Computed values

an anatase cell of 8 TiO2 units in which tungsten replaces 1 of the titanium atoms and nitrogen replaces 2 of the oxygen atoms (lowest arrangement found, stress-free, space group Cm, the ideal anatase cell's axes a ≤ b) was studied in DFT (PBEsol) (remark: not checked against measurements; includes local shifts around the defects), where its mean polar off-centring of titanium along the a axis equals 0.000 Å, its average polar displacement of Ti along b equals 0.009 Å, its average polar displacement of Ti along c equals 0.004 Å and its ionic polarization calculated from formal charges equals 7.8 μC cm⁻². Within DFT-LDA, rutile TiO2 with 2 Ti replaced by La and 1 by W in a supercell of 8 formula units (lowest arrangement found, stress-free, space group P1, the ideal rutile cell's axes a ≤ b) (remark: not checked against measurements; the rutile cell is partly reconstructed; undoped rutile TiO2 comes out much too soft; includes local shifts around the defects) is found to have a mean polar off-centring of titanium along the a axis of 0.048 Å, an average polar displacement of Ti along b of 0.068 Å, an average polar displacement of Ti along c of 0.225 Å and an ionic polarization calculated from formal charges of 30.3 μC cm⁻². Within r2SCAN+rVV10, Mg/Sb co-substituted anatase TiO2 with 1 Mg and 2 Sb on the Ti sublattice per 8 f.u. (lowest arrangement found, stress-free, space group P2, the ideal anatase cell's axes a ≤ b) (remark: not checked against measurements; includes local shifts around the defects) is found to have a mean polar off-centring of titanium along the a axis of 0.010 Å, an average polar displacement of Ti along b of 0.010 Å, an average polar displacement of Ti along c of 0.000 Å and an ionic polarization calculated from formal charges of 1.3 μC cm⁻². Within r2SCAN+rVV10, a SrTiO3–BaZrO3 perovskite superlattice with (110) orientation (1 and 1 cation planes in turn, stress-free, space group Fmm2, pseudocubic axes a ≤ b) (remark: not checked against measurements; omits the quantum motion that keeps real SrTiO3 non-polar) is found to have a mean polar off-centring of titanium along the a axis of 0.000 Å, an average polar displacement of Ti along b of 0.000 Å and an average polar displacement of Ti along c of 0.216 Å. (Sc + F)-doped rutile TiO2 (8-f.u. cell, 2 Ti replaced with Sc, 2 O replaced with F) (lowest arrangement found, stress-free, space group P1, the ideal rutile cell's axes a ≤ b) was studied in DFT (PBEsol) (remark: not checked against measurements; undoped rutile TiO2 comes out much too soft; includes local shifts around the defects), where its mean polar off-centring of titanium along the a axis equals 0.026 Å, its average polar displacement of Ti along b equals 0.022 Å and its average polar displacement of Ti along c equals 0.112 Å. anatase TiO2 with 1 Ca for Ti and 1 O vacancy in 16 formula units (lowest arrangement found, stress-free, space group Pm, the ideal anatase cell's axes a ≤ b) was studied in DFT-LDA (remark: not checked against measurements; functionals give different space groups; includes local shifts around the defects), where its mean polar off-centring of titanium along the a axis equals 0.004 Å, its average polar displacement of Ti along b equals 0.000 Å and its average polar displacement of Ti along c equals 0.000 Å. Within DFT (PBEsol), perovskite CaTiO3 with 3 Ti replaced by Sn in a supercell of 8 formula units (one quasi-random cell, stress-free, space group P1, pseudocubic axes a ≤ b ≤ c) (remark: not checked against measurements; includes local shifts around the defects) is found to have a mean polar off-centring of titanium along the a axis of 0.047 Å, an average polar displacement of Ti along b of 0.022 Å and an average polar displacement of Ti along c of 0.037 Å. Within DFT-LDA, perovskite BaTiO3 ((001) film clamped to the lattice of SrMoO3, space group Cm, pseudocubic axes a ≤ b) (remark: not checked against measurements) is found to have a mean polar off-centring of titanium along the a axis of 0.031 Å, an average polar displacement of Ti along b of 0.031 Å and an average polar displacement of Ti along c of 0.120 Å. Within r2SCAN+rVV10, the perovskite polymorph of CaTiO3 ((001) film at +3% biaxial strain, space group Pmn21, pseudocubic axes a ≤ b) (remark: not checked against measurements) is found to have a mean polar off-centring of titanium along the a axis of 0.124 Å, an average polar displacement of Ti along b of 0.124 Å and an average polar displacement of Ti along c of 0.000 Å. Within DFT-LDA, rutile-phase TiO2 containing 2 Al in place of Ti and 1 vacant O site per 8 formula units (lowest arrangement found, (001) film at +1% biaxial strain, space group Cm, the ideal rutile cell's axes a ≤ b) (remark: not checked against measurements; undoped rutile TiO2 comes out much too soft; includes local shifts around the defects) is found to have a mean polar off-centring of titanium along the a axis of 0.038 Å, an average polar displacement of Ti along b of 0.038 Å, an average polar displacement of Ti along c of 0.040 Å and an ionic polarization calculated from formal charges of 12.5 μC cm⁻². an anatase cell of 8 TiO2 units in which vanadium replaces 2 of the titanium atoms and nitrogen replaces 2 of the oxygen atoms (lowest arrangement found, stress-free, space group P21, the ideal anatase cell's axes a ≤ b) was studied in DFT-LDA (remark: not checked against measurements; includes local shifts around the defects), where its mean polar off-centring of titanium along the a axis equals 0.019 Å, its average polar displacement of Ti along b equals 0.019 Å and its average polar displacement of Ti along c equals 0.000 Å. Within DFT-LDA, rutile TiO2 with 2 Al for Ti and 1 O vacancy in 8 formula units (lowest arrangement found, (110) film clamped to the lattice of RuO2, space group Cm, the ideal rutile cell's axes a ≤ b) (remark: not checked against measurements; undoped rutile TiO2 comes out much too soft; includes local shifts around the defects) is found to have a mean polar off-centring of titanium along the a axis of 0.035 Å, an average polar displacement of Ti along b of 0.035 Å and an average polar displacement of Ti along c of 0.097 Å.